WSi2 (space group I4/mmm), isolated [110] wire in vacuum, 0.82 nm in diameter,, 18 atoms per repeat, as W6Si12 | RPBE on rescaled r2SCAN geometries (remark: partly reconstructed from the ideal cut) | density of states at the Fermi level 0.628 states/(eV atom)
argutite (GeO2), Ru hopping between interstitial positions, path: the lowest for long-range travel along one line, charge +2 | DFT (r2SCAN) (remark: a rival form or path lies close; not checked against measurements) | lowest principal component of the activation elastic dipole tensor, transition state minus the orientation average of the ground state (positive if the crystal expands) 0.2 eV | intermediate principal value of the saddle-point elastic dipole tensor relative to the orientation-averaged ground state (positive = expansive) 10.4 eV | largest eigenvalue of ΔPij = Pij(saddle) − ⟨Pij(ground state)⟩ averaged over orientations (positive for lattice expansion) 17.7 eV
CH3NCH2(a) → CH3NCH(a) + H(a) on the Si-terminated (111) face of NiSi2 | optB88-vdW//rev-vdW-DF2 (remark: not checked against measurements) | energy of reaction with all species adsorbed separately 0.35 eV
CH3CHC(CH)CHCHCH* dissociation to CHCHCHCCH* + CH3CH* on CoSi2(111)-Si | rev-vdW-DF2 (remark: not checked against measurements) | energy of reaction with all species adsorbed separately 0.07 eV
antiparallel bilayer of MoS2 in AbA BaB stacking, sites lettered from the bottom, anions in capitals | rev-vdW-DF2 with spin-orbit coupling (remark: not checked against measurements) | absolute Γ-point VBM position (referenced to the vacuum above) -5.733 eV | contribution of layer 1 from the bottom to the valence band maximum 50 % | contribution of layer 2 from the bottom to the valence band maximum 50 % | EC − E_vac,top at 0.53 of the Γ→K path -4.474 eV | layer-projected weight of the conduction band minimum (CBM) on layer 1 from the bottom 50 % | layer-projected weight of the conduction band minimum (CBM) on layer 2 from the bottom 50 %
Si–C bond-breaking reaction of Si(OH)3-CH2SiH3 (a cluster modeling SiC or SiCO) with HF2⁻ in water, 1 further explicit water, etchant at 1 mol/L, associative path | ωB97M-V/C-PCM//B3LYP-D4 (remark: this method missed its lab check; with so few waters the separated reactants lie too high, so the etchant seems too reactive) | ΔGRC relative to isolated reactants (T = 25 °C) 6.4 kJ mol⁻¹ | activation free energy from the separated reactants to the first transition state (Si–F bond formation) at 25 °C 56.0 kJ mol⁻¹ | Gibbs energy of the addition intermediate at 25 °C measured from the isolated reactants 46.8 kJ mol⁻¹ | free energy of the second transition state (Si–C bond breaking and hydrogen transfer) relative to the isolated reactants at 25 °C 136.9 kJ mol⁻¹ | free energy of the product complex with respect to the isolated reactants at 25 °C -72.7 kJ mol⁻¹
InGaZnO4 (space group P2/m), nearest-neighbor H_{i}–O_{i} pair, Ga and Zn ordered in rows, charge +1, C1 symmetry, local vibrational mode: the 3rd highest of 4, shared by the defect's O and H | RPBE at r2SCAN's lattice (remark: its lab check passed, but had no case like this) | harmonic vibrational frequency 954 cm⁻¹
clean (0001) surface of ruthenium, reaction Ru(tmm)(CO)3 → C7H5O3Ru* + H* (by C-H scission; Ru(tmm)(CO)3 = tricarbonyl(trimethylenemethane)ruthenium) at a full inhibitor layer of 1,2,4-triazole (bound by triazole → C2H3N3*; 3.8 per nm²), less one molecule per cell,, 1.57 nm² cell | rev-vdW-DF2//r2SCAN+rVV10 (remark: not checked against measurements; the inhibitors move aside, over an unknown barrier) | energy of the adsorbed products relative to the separated reactants -1.49 eV
O/TiN(111) (1 ML in bulk-continuation N sites, 1/3 of the O present as OH), surface Ti atom (bonded to 3 O, and to 2 O of the adsorbate; 0.8 Å above the adsorbate-free surface's top heavy atom) beside reacted O3 (split into O (on Ti) and O2 (on Ti)), coverage 1.08 per nm² | r2SCAN ΔSCF on r2SCAN+rVV10 geometries (remark: its lab check passed, but had no case like this; an idealized termination; its calibration, in a metal, may not carry over; other products may be lower) | Ti 2p3/2 binding energy (referenced to the Fermi level, calibrated to one measured line) 456.10 eV
180° ferroelectric domain wall lying in the (10-10) plane of wurtzite Zn0.750Be0.250O, the zigzag inversion boundary IDB*, one random arrangement of 216 sites | PBEsol on r2SCAN+rVV10 geometries (remark: not checked against measurements) | EDW 163 mJ/m² | average domain wall migration barrier per unit area for a one-step advance of a flat wall 278 mJ/m²
gaseous ZnMe2(thf), name: dimethyl(tetrahydrofuran)zinc | r2SCAN-D4//ωB97X-D3(BJ) (remark: not checked against measurements) | vertical ionisation energy (VIE) 8.45 eV | adiabatic IP 7.41 eV
B4 ZnO, nearest-neighbor F_{O}–V_{Zn} pair, charge +1, spin 1, about Cs symmetry, nucleus: Zn with 4 O at 1.94 to 2.01 Å, 2.01 Å from the atom with the most spin, mean of 2 alike, the lower in isotropic coupling's size of 2 such | hybrid DFT (HSE06) (remark: the isotropic part lacks core polarization) | isotropic hyperfine coupling constant of ⁶⁷Zn -9.43 MHz | b(⁶⁷Zn) (hyperfine convention A∥ = a + 2b) 1.15 MHz